RuO4 on amorphous SiO2 with 4.1 Si-CH3 groups/nm², molecular adsorption, coverage 0.69 nm⁻² by r2SCAN+rVV10 (remark: one small patch, and a learned potential made the glass; at best metastable, as a reacted form is lower in r2SCAN+rVV10) → minimum non-bonding separation of adsorbate Ru from surface O 3.36 angstrom, largest-magnitude change in Ru-O bond length on adsorption (signed) 0.004 angstrom